ordered Hf0.5Ti0.5Cl4 (P2) (-1.5% uniaxial strain along [001]) was studied in DFT-HSE06, where its calculated band gap Eg equals 3.68 eV.

zinc-blende SiGe (F-43m) (+3.38% shear strain between [110] and [001]) was studied in HSE06@PBE, where its calculated band gap Eg equals 0.88 eV. Experiment gives Si0.5Ge0.5 (alloy, amorphous) an optical gap of 1.43 eV (film, hydrogenated a-Si,Ge:H, about 50 at.% Ge, magnetron sputtered, Tauc plot).

Within DFT (LDA), MnPtPdNi (Pmmm) (+1.8% shear strain between [001] and [100]) is found to have a D(E) averaged from about 0.2 eV below to about 0.2 eV above EF of 1.096 states/eV per atom, an average Fermi velocity of 2.820 10⁵ m/s, a spin polarisation of the electronic states near the Fermi level of 18.86 % and a largest on-site spin moment of 3.294 μ_B.

Within DFT-PBEsol, ordered Hg0.5Zn0.5S (Cm) (-1.5% uniaxial strain along [010]) is found to have a volume of 22.1 Å³/atom.